{"formula": "GeSnS3Se", "sg": "P3m1", "xc": "PBE+D3(BJ)", "formation energy [eV per atom]": -0.37}
{"formula": "Rb2AuAlF6 (rubidium gold aluminum fluoride)", "sg": "Fm-3m", "xc": "revPBE+D3(BJ)", "formation energy [eV per atom]": -2.54}
{"formula": "GaAl2P3 (gallium aluminum phosphide)", "sg": "Imm2", "xc": "r2SCAN", "formation energy [eV per atom]": -0.67}
{"formula": "Na2TiMoO6 (sodium titanium molybdenum oxide)", "sg": "P4/mmm", "xc": "PBE", "formation energy [eV per atom]": -2.25}